Simulation summary

rhombohedral MgFeC2O6 (space group R-3)
functional: B3PW91
maximum local spin moment: 3.692 μ_B

cubic TiMnPtIn (space group F-43m), in the TiMnPtAl lattice
functional: HSE06
remark: doubtful: a missing or small moment may come from starting with too little spin, or none
maximum local spin moment: 0.001 μ_B